{"formula": "IrCo5Ag2", "sg": "Amm2", "case": "-0.5% uniaxial strain along [001]", "xc": "PBEsol", "unit-cell edge length a [angstrom]": 4.196, "unit-cell edge length b [angstrom]": 5.450, "cell parameter along the c axis [angstrom]": 8.835, "ρ [g/cc]": 11.55, "mean nearest-neighbour distance [angstrom]": 2.462, "shortest Co–X distance (X in the first shell) [angstrom]": 2.376}
{"formula": "TiRuAl2", "sg": "F-43m", "case": "+2.25% biaxial strain in the (111) plane", "xc": "PBEsol", "remark": "doubtful: the gap is so narrow that the bands may be inverted", "hole effective mass m_h* harmonically averaged over directions [m₀]": 0.678}